Crystal	Space group	Method	Calculated optical absorption onset relative to Eg [eV]	Direct optical absorption onset E_onset at 10 μm⁻¹ [eV]	Direct contribution to the absorption coefficient at 589 nm [per μm]	Theoretical maximum power conversion efficiency of a 0.5 μm thick solar cell from direct absorption [%]
KLiPu2O4	Cmcm	r2SCAN shifted to the HSE06 gap	0.00	2.37	0.00	17.1
Ag2HgSF2	Cmcm	r2SCAN shifted to the HSE06 gap	0.84	3.92	0.00	2.7
BiInSn2Se5	Cmc21	r2SCAN+rVV10 shifted to the HSE06 gap	0.10	2.00	17	28.8
CrSbS3	P21/m	r2SCAN+rVV10 shifted to the HSE06 gap	0.26	1.36	11	23.4
Ga2TeSeS	Cc	r2SCAN+rVV10 shifted to the HSE06 gap	0.14	2.50	6.4	27.0
Rb3Y2PuSe6	C2/m	r2SCAN+rVV10 shifted to the HSE06 gap	0.74	4.18	0.00	2.9
Fr3Cu3Sb2	R-3m	r2SCAN+rVV10 shifted to the HSE06 gap	0.03	2.42	1.6	23.1
Tl3La2PuS6	C2/m	r2SCAN+rVV10 shifted to the HSE06 gap	0.82	3.76	0.00	2.9
Ba2GaGeN	P21/m	r2SCAN+rVV10 shifted to the HSE06 gap	0.45	1.06	31	6.6
ZnAl4As4Se	R3m	r2SCAN shifted to the HSE06 gap	0.52	3.66	0.00	7.7
CaYbI4	C2/m	r2SCAN shifted to the HSE06 gap + spin-orbit coupling	0.01	2.80	0.00	10.1
BiScSe3	R3m	r2SCAN shifted to the HSE06 gap + spin-orbit coupling	0.05	1.65	16	21.6